Calculated properties

bare Si(100), with buckled dimers (p(2×2)), surface Si atom (bonded to 3 Si, and to O of the adsorbate; 0.4 Å below the adsorbate-free surface's top heavy atom; one of 2 alike) beside intact adsorbed SO2, coverage 0.85 per nm² | r2SCAN+rVV10 | min. Si-Si bond distance 2.35 angstrom | longest Si–Si bond 2.37 angstrom | bond length between surface Si and adsorbate O 1.71 angstrom